First-principles data

Hf2Cu5Zn5 (Pmmm) was studied in DFT (r2SCAN), where its 5d orbital population per Hf atom (occupied states) equals 3.5, its occupied Hf 5d band center relative to the Fermi level equals -2.20 eV, its 3d orbital population per Cu atom (occupied states) equals 9.7, its occupied Cu 3d band center relative to the Fermi level equals -3.55 eV, its 3d orbital population per Zn atom (occupied states) equals 10 and its occupied Zn 3d band center relative to the Fermi level equals -7.64 eV.